{"compound": "cubic Mg2GeS4", "space_group": "Fd-3m", "method": "SevenNet-0+D3(BJ) (machine-learned potential)", "ΔEf [eV/atom]": -1.04}